crystal & symmetry & theory & remark & net spin moment [Bohr magnetons per atom] \\
\hline
InNb3O8 & Cmcm & r2SCAN meta-GGA & - & 0.00 \\
calcium nitride & P-1 & r2SCAN meta-GGA & - & 0.00 \\
Bi8Ni4Pb4Tl & Pm & r2SCAN meta-GGA & - & 0.00 \\
L12 NbZn3 & Pm-3m & DFT (PBEsol) & - & 0.00 \\
LuAl4 & Imma & r2SCAN meta-GGA & - & 0.00 \\
AlAs4LiSi2 & Pna21 & r2SCAN meta-GGA & - & 0.00 \\
Ga3Ir4Ta & I4/mmm & DFT (PBEsol) & - & 0.00 \\
Fe6O32Ti6Zn11 & R-3m & r2SCAN+U & - & 0.00 \\
NaPd3Si2 & Imma & r2SCAN meta-GGA & - & 0.00 \\
C3GaZr4 & P63/mmc & r2SCAN meta-GGA & - & 0.00 \\
Cs2NaVTe4 & Fddd & r2SCAN+rVV10 & - & 0.00 \\
Co2Ga3Ni2 & R3 & r2SCAN meta-GGA & - & 0.42 \\
Mn2ZrTe4 & P21/m & r2SCAN+rVV10 & - & 0.00 \\
BaPd2Zn2 & I4/mmm & r2SCAN meta-GGA & - & 0.00 \\
AlPS4 & P21/c & r2SCAN+rVV10 & - & 0.00 \\
NiSb7Zr3 & Pnma & r2SCAN meta-GGA & - & 0.00 \\
Bi4CaO9 & P-3 & r2SCAN+rVV10 & - & 0.00 \\
high-pressure δ-vanadium(V) oxide & - & r2SCAN+rVV10 & - & 0.00 \\
Ag2Al5Ti & P4/nmm & r2SCAN meta-GGA & - & 0.00 \\
Ti4Au8N3 & P-3m1 & r2SCAN meta-GGA & - & 0.00 \\
CaMg2MoO6 & R3 & r2SCAN meta-GGA & - & 0.00 \\
Al2HgMg4Se8 & P2 & r2SCAN meta-GGA & - & 0.00 \\
Al4CoSr & Cmcm & r2SCAN meta-GGA & - & 0.00 \\
CSiV2 & P63/mmc & r2SCAN meta-GGA & - & 0.00 \\
Sc2CO & Fd-3m & r2SCAN meta-GGA & - & 0.00 \\
Mg2P2Sn & P-3m1 & r2SCAN+rVV10 & - & 0.00 \\
C19Sc12V8 & R-3m & DFT-LDA & - & 0.00 \\
Au4Mn5Rh4Sn & P4/nmm & r2SCAN meta-GGA & - & 0.35 \\
LuPaO4 & C2/m & r2SCAN meta-GGA & - & 0.00 \\
InMg12Se16Zn3 & R3m & r2SCAN meta-GGA & - & 0.00 \\
HfNb5O24Sc6 & P-1 & r2SCAN meta-GGA & - & 0.00 \\
CN2Pb2Sc4 & P-3m1 & r2SCAN meta-GGA & the magnetic order is undecided & 0.08 \\